DFT results

Q: What does DFT-r2SCAN give for AlInGa₂O₆ (R3)?
A: The electron band mass is 0.26 mₑ.

Q: What does DFT-r2SCAN give for ZrGeSi2O8 (P3m1)?
A: The electron band mass is 0.71 mₑ.

Task: estimate the DFT-PBEsol result for AcBr3 (P63/m).
Answer: electron band mass 0.76 mₑ

Task: estimate the rSCAN result for a sheet of SnGe₃Se₄ (-1.6% biaxial strain in its plane) (remark: doubtful: it relaxed to a cell whose proportions differ from the given one's by over 8%).
Answer: electron band mass 0.40 mₑ

Q: What does vdW-DF2 give for SiGe (Imm2) (+0.5% biaxial strain in the (010) plane)?
A: The electron band mass is 0.25 mₑ.

Task: estimate the PBE+D3(BJ) result for InGa₅Se₄S₂ (Cm) (+3.6% biaxial strain in the (100) plane, other dimensions held).
Answer: electron band mass 0.11 mₑ

Task: estimate the DFT-r2SCAN result for WO3 (Cmcm).
Answer: electron band mass 0.38 mₑ
In experiments on WO3 (P21/c), the electron mass is 0.9 m_e (298 K, approximate value).

Task: estimate the DFT-PBE result for BaPO₃ (P2₁/c) (+3% uniaxial strain along [100]).
Answer: electron band mass 1.36 mₑ